Within HSE06 on r2SCAN geometries, a Ga atom (bonded to 4 O; 3.31 Å from the defect) at interstitial H (charge +1; as a hydroxyl; nearest metals Ga at 2.4 Å, Ga at 2.5 Å, In at 2.5 Å, Ga at 2.7 Å and Ga at 3.3 Å) in indium gallium oxide (amorphous, 1 In per 5 Ga) (remark: such values missed their lab check; a learned potential made the glass) is found to have a quadrupole coupling C_Q of ⁷¹Ga of 17.0 MHz.
Within r2SCAN molecular dynamics, the recoil ejection of GaCl from the surface of rearranged form of bare β-Ga2O3(010), then modified (O replaced by 2 Cl: 0.7 per nm²) (one trajectory at a recoil energy of 10.31 eV, collective outward-normal kick to GaCl including bridging ligands, 3 Ga-O and 1 Cl-Ga surface bonds, Ga 0.93 Å below the highest atom, 1.37 nm² cell, 0 K, departing species defined as the kicked atoms and any ligands hanging on them, excluding any that split off) is found to have a magnetic moment within the departing fragment's atomic spheres (at 13.49 fs) of 0.00 μB, a magnetic moment within the departing fragment's atomic spheres (at 26.52 fs) of 0.00 μB, a magnetic moment within the departing fragment's atomic spheres (at 42.05 fs) of 0.00 μB, a magnetic moment within the departing fragment's atomic spheres (at 62.44 fs) of 0.00 μB, a magnetic moment within the departing fragment's atomic spheres (at 85.98 fs) of 0.00 μB and a magnetic moment within the departing fragment's atomic spheres (at 112.21 fs) of 0.00 μB.
Within optB88-vdW//rev-vdW-DF2, the reaction Co(iPr-amd)2(g) + 2 SiCl4(g) + H2(g) → CoSi2(s) + 6 C2H4(g) + 4 HCN(g) + 8 HCl(g) (iPr-amd: N,N'-diisopropylacetamidinate) (remark: this method missed its lab check, putting depositions too far uphill) is found to have an electronic reaction energy of 16.44 eV, a reaction free energy with each gas at 1 bar (200 °C) of 4.48 eV, a reaction free energy with each gas at 1 bar (300 °C) of 2.30 eV and a reaction free energy with each gas at 1 bar (400 °C) of 0.13 eV.
A Cl atom (in ClSi; bonded to Si) of reacted SiCl4 (split into ClSi (on Ta) and 3 × Cl (on Ta)) on clean Ta(110) (adsorbed at an areal density of 0.81/nm²) was studied in RPBE ΔSCF on r2SCAN+rVV10 geometries (remark: not checked against measurements; other products may be lower), where its core-level Cl 2p3/2 binding-energy shift (relative to Cl bonded to Si in gaseous SiCl4, after adding the adsorbate-free surface's work function) equals -3.02 eV.
Within ωB97M-V/SMD//B3LYP-D4, Si(SiH$_{3}$)$_{3}$-Br + H2O (aqueous Si-Br cleavage assisted by H$_{3}$PO$_{4}$, cluster model of halogen-etched Si) (3 extra explicit H2O, [etchant] = 1 M, associative pathway) (remark: this method missed its lab check; no saddle was found, so a constrained structure stands in for it) is found to have an electronic energy of the first transition state relative to the separated reactants (Si-O forms) of -30.6 kJ/mol.
Within DD-PBE0 on HSE06 geometries, the (Cu$_{\mathrm{i}}$ + Ca$_{\mathrm{Al}}$) complex in sapphire (Al$_{2}$O$_{3}$) (charge -1, spin 1/2, about C3 symmetry, nucleus: Ca with 9 O at 2.04 to 2.80 Å, part of the defect, 2.7 Å from the atom with the most spin) (remark: this charge is never the stable one; the isotropic part lacks core polarization) is found to have an isotropic ⁴³Ca hyperfine coupling a of -0.74 MHz and an axial ⁴³Ca hyperfine coupling b (A∥ = a + 2b) of -0.09 MHz.
F at the Σ3 (112) coherent twin (symmetric tilt about [1-10]) in bcc W (occupying W lattice sites, 2.71 solutes per nm²) was studied in LAK + Landauer transport (remark: the same calculation in r2SCAN missed its lab check on pure metals' clean boundaries; may not be converged), where its specific resistance added to the clean boundary's equals 0.59 fΩ m², its specific resistance equals 1.69 fΩ m², its mean electron reflection probability equals 55.3 % and its Landauer conductance per area equals 0.3266 ×10¹⁵ S/m².
F on N's site next to interstitial H in wurtzite GaN in P63mc (net spin 0 μB at charge +3 and 1 μB at charge +2) was studied in DD-r2SCAN (remark: one charge is never the lowest (negative U); the pair isn't bound at some charges; one vibration describes it poorly; such values missed their lab check), where its Huang Rhys factor (charge +3, from the geometry of charge +2) equals 41, its effective phonon energy (charge +3, along the +3/+2 configuration coordinate) equals 29 meV, its effective phonon energy (charge +2, along the +3/+2 configuration coordinate) equals 29 meV and its emission width at 0 K (hole capture at charge +2) equals 0.49 eV.
Within r²SCAN, an O vacancy with one H 2.7 Å away (charge 0; as H on metal; the missing O was bonded to 1 In, 1 Ga and 1 Zn; the metals nearest to the vacant site are In at 2.0 Å, Zn at 2.1 Å, Zn at 2.3 Å, Zn at 3.1 Å and In at 3.2 Å) in InGaZnO$_{4}$ in the amorphous phase (remark: not checked against measurements; a learned potential made the glass; the structure isn't a minimum in HSE06; it may ionize in a larger cell; this form is never the stable one in HSE06) is found to have a standard deviation of the whole ESR pattern from In, Ga and H hyperfine splittings of 476.9 mT, a standard deviation of the whole ESR pattern from In, Ga and H hyperfine splittings (without the nucleus that adds most) of 41.8 mT and a participation ratio of the spin (as a share of a cell of about 170 atoms) of 0.049.
A C atom (in C2F3O2; bonded to 2 O and C) of the adsorbed product of the step OH* + CF3COOH → O2CCF3* + H2O on bixbyite (Ia-3) In$_{2}$O$_{3}$ with a hydroxylated (111) face carrying bridging OH at an areal density of 3.4 nm⁻² (adsorbed at an areal density of 0.56/nm²) was studied in r2SCAN+rVV10 (remark: the product may have lower forms), where its shortest bond length C-O equals 1.24 Å, its longest bond length C-O equals 1.25 Å, its bond length C-C equals 1.55 Å and its height above the adsorbate-free surface's top heavy atom equals 1.0 Å.
Within DD-RSH-CAM, Ir$_{\mathrm{Hf}}$ in tetragonal HfO$_{2}$ (remark: spin-orbit coupling matters here, and is left out; less sure for a partly filled d or f shell) is found to have a transition level above valence band (+1/0) of 2.63 eV, a transition level below conduction band (+1/0) of 4.72 eV, a transition level above valence band (0/-1) of 3.65 eV, a transition level below conduction band (0/-1) of 3.69 eV, a transition level above valence band (-1/-3) of 4.39 eV and a transition level below conduction band (-1/-3) of 2.96 eV.
gaseous Ta(SH)5 (name: pentakis(sulfanyl)tantalum) was studied in CCSD(T)//ωB97X-D3(BJ) (remark: not checked against measurements), where its vertical ionization energy equals 9.36 eV, its adiabatic ionization energy equals 8.53 eV, its vertical electron affinity equals 2.13 eV, its adiabatic electron affinity equals 2.59 eV and its anion vertical detachment energy equals 2.86 eV.
Within rev-vdW-DF2, the reaction N2H4* → 2 NH2* on Ru(0001) precovered with 1.3 cod per nm² (1.59 nm² cell, cod: 1,5-cyclooctadiene) (remark: this method missed its lab check on clean surfaces' barriers; the clean surface's cell may differ in width) is found to have an energy of the transition state less that on the clean surface, both relative to the gas of 0.36 eV.
Within ωB97X-D3(BJ), gaseous MgCp(SiMe3)⁺ (doublet, cation of: (cyclopentadienyl)(trimethylsilyl)magnesium) is found to have a Hirshfeld charge on the Mg atom of 0.60 e, a Hirshfeld charge on the cyclopentadienyl ligand of -0.06 e, a Hirshfeld charge on the trimethylsilyl ligand of 0.46 e, a Hirshfeld spin population on the Mg atom of 0.30, a Hirshfeld spin population on the cyclopentadienyl ligand of 0.03 and a Hirshfeld spin population on the trimethylsilyl ligand of 0.67.
Within RPBE ΔSCF on r2SCAN+rVV10 geometries, a surface Ti atom (bonded to 8 Si, and to Cl of the adsorbate; 0.1 Å above the adsorbate-free surface's top heavy atom; one of 4 alike) beside reacted GeCl4 (split into Ge (on Si) and 4 × Cl (on Ti)) on clean C54 TiSi$_{2}$(001) surface (adsorbed at an areal density of 0.64/nm²) (remark: its lab check passed, but had no case like this; the thin slab distorts; the surface is metastable, as it has a lower form; its calibration, in a metal, may not carry over; other products may be lower) is found to have a core-level Ti 2p3/2 binding energy (from the Fermi level, calibrated to one measured line) of 454.21 eV.
Within HSE06, H interstitial near the Si$_{2}$N$_{2}$O–Si(001) interface (bonded to 2 Si (charge +1) or 1 Si (charge -1), 8.4 Å into Si from interface 1) (remark: one site in one model; this method missed its lab check) is found to have a transition level above valence band of Si (+1/-1) of 0.84 eV, a transition level below conduction band of Si (+1/-1) of 0.29 eV, a transition level above valence band of amorphous Si2N2O (+1/-1) of 2.31 eV and a transition level below conduction band of amorphous Si2N2O (+1/-1) of 2.70 eV.
Within RPBE + harmonic transition-state theory on rescaled rev-vdW-DF2 geometries and vibrations, outward diffusion of C at the TiN(100) surface (from the preferred subsurface site in the top 2.15 Å to the preferred adsorption site, at 1.4 C atoms per nm²) (remark: not checked against measurements; a host atom moved far off its site) is found to have a log10 of the rate constant in s⁻¹ (200 °C) of 3.6, a log10 of the rate constant in s⁻¹ (300 °C) of 5.3 and a log10 of the rate constant in s⁻¹ (400 °C) of 6.4.
Within r²SCAN, Mn at the Σ3(112)[1-10] symmetric tilt GB in fcc Cu (occupying Cu lattice sites, 1.6 solutes per nm²) is found to have a shortest Mn-Cu distance of 2.54 Å, a Bader charge of the Mn solute of 0.73 e, an expansion normal to the boundary, relative to the clean one of 0.03 Å and a magnetic moment of the Mn solute of 3.98 μB.
an N vacancy with added 2 H near the interface of pseudomorphic Al0.25Ga0.75N on GaN(0001) (1.6 Å into the GaN from interface 1, the Ga face, (0001), of GaN against Al0.25Ga0.75N) was studied in r²SCAN (remark: one site in one model; not checked against measurements), where its passivation reaction energy (negative if exothermic) exchanging atoms with H2 molecules (Fermi level at mid-gap of GaN) equals 0.25 eV.
Within r2SCAN on r2SCAN+rVV10 geometries, one He atom in GeSe$_{2}$ glass (energetically preferred site in one glass model, centered 3.35 Å from the nearest atom of the unperturbed network, closest approach He–Se at 3.37 Å) (remark: not checked against measurements; a learned potential made the glass) is found to have a solution energy (from the free gas, negative if bound) of 0.02 eV.
Interstitial Zn in MgO in Fm-3m (neutral) was studied in HSE06 (partly with r2SCAN force constants) + T-matrix and Boltzmann transport (remark: the same calculation in r2SCAN missed its lab check), where its threshold defect concentration (lowering the lattice thermal conductivity at 300 K by 10%) equals 9e+18 cm⁻³ and its threshold defect concentration (lowering the lattice thermal conductivity at 300 K by 50%) equals 1.3e+20 cm⁻³.
polar orthorhombic (Pca21) ZrO2 with Mg on 6.25% of the cation sites and Mo on 6.25% of the cation sites (stress-free, one quasi-random Zr28Mg2Mo2O64 cell, single domain, axis 1 the long one and 3 along the polarization as counted from fluorite) was studied in PBEsol (remark: not checked against measurements), where its elastic constant C11 equals 307 GPa, its elastic constant C22 equals 347 GPa, its elastic constant C33 equals 343 GPa, its elastic constant C23 equals 114 GPa, its elastic constant C13 equals 88 GPa and its elastic constant C12 equals 118 GPa.
Within r²SCAN, an H atom (neighbours In at 1.79 Å (which has 5 O), In at 1.84 Å (5 O); nearest O at 2.24 and 2.60 Å) at an O vacancy holding one H (charge -1; as H on metal; the missing O was bonded to 2 In and 1 Ga; nearest metals Ga at 1.6 Å, In at 1.9 Å, In at 2.4 Å, In at 3.1 Å and Ga at 3.1 Å) in indium gallium oxide (amorphous, 2 In per 1 Ga) (remark: such values missed their lab check, which had only other elements; a learned potential made the glass; metals trap two of the electrons, and in HSE06 such forms are almost never as stable as charge +1) is found to have a quadrupole coupling C_Q of ²H of 0.066 MHz and a field-gradient asymmetry η of 0.34.
Within transition-state theory with Eckart tunneling on PBE0-D3(BJ)//ωB97X-D3(BJ), the metathesis reaction HfH$_{3}$F + SiH$_{4}$ → HfH$_{4}$ + SiH$_{3}$F in the gas phase (remark: not checked against measurements) is found to have a log10 of the rate constant in cm³ molecule⁻¹ s⁻¹ (100 °C, high-pressure limit) of -28.1, a log10 of the rate constant in cm³ molecule⁻¹ s⁻¹ (200 °C, high-pressure limit) of -24.3, a log10 of the rate constant in cm³ molecule⁻¹ s⁻¹ (300 °C, high-pressure limit) of -21.9 and a log10 of the rate constant in cm³ molecule⁻¹ s⁻¹ (400 °C, high-pressure limit) of -20.3.
A surface Al atom (bonded to 7 Al, and to C of the adsorbate; 0.3 Å above the adsorbate-free surface's top heavy atom) beside the adsorbed product of the step RuCp2 → Ru(C5H5)* + C5H5* on bare Al(111) (coverage 0.91 per nm²) was studied in RPBE ΔSCF on r2SCAN+rVV10 geometries (remark: its lab check passed, but had no case like this; the product may have lower forms), where its core-level Al 2p3/2 binding energy (from the Fermi level, calibrated to one measured line) equals 73.01 eV and its core-level Al 2p3/2 binding-energy shift (relative to the substrate's own line) equals 0.37 eV.
Within HSE06 on r2SCAN+rVV10 geometries, non-polar orthorhombic (Pbcn) HfO2 with Y on 6.25% of the cation sites and H on 3.12% of the anion sites (stress-free, one quasi-random Hf30Y2O62H2 cell) (remark: not checked against measurements) is found to have a highest filled level relative to the polar Pca21 phase's (aligned at the anions) of -0.26 eV and a lowest empty level relative to the polar Pca21 phase's (aligned at the anions) of 0.17 eV.
Within r2SCAN on HSE06 geometries, the (Hf$_{\mathrm{Zr}}$ + F$_{\mathrm{O}}$) complex in baddeleyite (O$_{2}$Zr) (charge 0, spin 1/2, on the O site with 3 Zr at a mean 2.09 Å, about C1 symmetry, nucleus: Zr with 7 O at 2.04 to 2.28 Å, 3.37 Å from the atom with the most spin) (remark: hardly checked against measurements for such a metal; much of the isotropic part may be the PAW potential's error; the isotropic part is numerically unsure by about 3 MHz; the orbital term is left out, and may be large; the isotropic part lacks core polarization; in a test radical the isotropic part was over 25% off the all-electron value) is found to have an isotropic ⁹¹Zr hyperfine coupling a of 10.4 MHz.
Within r²SCAN, near-interfacial O_i defect in an a-HfO$_{2}$/a-InGa$_{3}$Zn$_{2}$O$_{8}$ stack (5.9 Å into the amorphous InGa3Zn2O8 from interface 1, bonded to 1 Ga + 1 O + 1 Zn at charge 0, bonded to 3 Ga at charge -2, Fermi level at the VBM of amorphous InGa3Zn2O8, against O2 molecules) (remark: one site in one model; includes a wider rearrangement of the stack; not converged with the cell's size; its depth differs with its charge; not checked against measurements) is found to have a formation energy (charge -2) of 2.82 eV.
The band of the umbrella of GeH3 bonded to Si (one mode per cell) at the reacting site after the step Ge2H6(g) → GeH3* + GeH3* (at the two atoms of one dimer (bare Si and bare Sn)) on otherwise H-terminated Si(001)-2×1 (simulation cell of 2.4 nm²) was studied in PBEsol (remark: not checked against measurements; the product may have lower forms), where its infrared intensity (per cell, field normal to the surface) equals 110 km/mol.
gaseous ZrCl3(NEt2) (name: trichloro(diethylamido)zirconium) was studied in binary-encounter-Bethe (BEB) theory on G0W0 levels//ωB97X-D3(BJ) (remark: not checked against measurements), where its total electron-impact ionization cross section at 10 eV equals 0.0745 Å², its total electron-impact ionization cross section at 12 eV equals 0.515 Å², its total electron-impact ionization cross section at 15 eV equals 3.81 Å², its total electron-impact ionization cross section at 20 eV equals 10.5 Å², its total electron-impact ionization cross section at 30 eV equals 19.6 Å² and its total electron-impact ionization cross section at 50 eV equals 26.9 Å².
Within rev-vdW-DF2, the band of the C-C stretch of CH bonded to two C and Ir (mixed with the bend of CH bonded to two C and Ir; the lower in wavenumber of 2 such; one mode per cell) at the reacting site after the step RuCp2 → Ru(C5H5)* + C5H5* on Ir(111), with a quarter layer of O in fcc hollows (2×2) (simulation cell of 1.0 nm²) (remark: such values missed their lab check in r2SCAN+rVV10; the product may have lower forms) is found to have a harmonic wavenumber of 970 cm-1.
Within HSE06 ΔSCF on r2SCAN geometries, Bi on Ge's site next to S on Ge's site in diamond-cubic Ge in Fd-3m (at the measured lattice, charge +1, atom: Ge with 1 S at 2.40 Å and 3 Ge at 2.44 to 2.47 Å, 2.4 Å from the defect) (remark: such values missed their lab check; one k-point can split like atoms by about 0.3 eV) is found to have a core-level Ge 2p binding-energy shift (relative to the perfect crystal) of 0.80 eV.